Crystal, Symmetry, System, Functional, Remark, Highest-frequency Γ mode without LO–TO splitting [cm-1]
BeCd₃Se₂Te₂, "Pmm2, no. 25", using the BeMg₃Se₂Te₂ cell parameters, HSE06, without LO-TO splitting, 464